DFT results

We ran r2SCAN+rVV10 on trigonal Pt2SnVSe6 (platinum tin vanadium selenide) in P3m1, trigonal and found that its theoretical band gap is 0.0 eV.

When the (10-1) surface of B2O3 in Cc is calculated with r2SCAN, the surface energy is 0.6 J/m². When B2O3 (phase not stated) is measured, the mean surface energy is 0.096 J/m² (solid).

When tetragonal Ru2NaO4F2 in P42/mnm, tetragonal is calculated with r2SCAN, the net magnetic moment is 0.0 μB per atom.

When orthorhombic Mo4Al6La10Sr2Ba3O35 in Immm, orthorhombic is calculated with r2SCAN, the formation energy is -3.2 eV per atom.

When orthorhombic Y7B (yttrium boride) in Amm2, orthorhombic is calculated with r2SCAN, the volume is 30 Å³ per atom.

When tetragonal V5Mn4C2 (vanadium manganese carbide) in I4/mmm, tetragonal is calculated with r2SCAN, the formation energy is -0.3 eV per atom.

When RuTa3S8 in Imm2 is calculated with the RPA on formation and cohesion (on r2SCAN's orbitals), the cohesive energy by the RPA is 5.37 eV per atom and the formation energy by the RPA is -0.98 eV per atom.

We ran r2SCAN on Ba2CrRuO6 in P63mc and found that its formation energy is -2.4 eV per atom.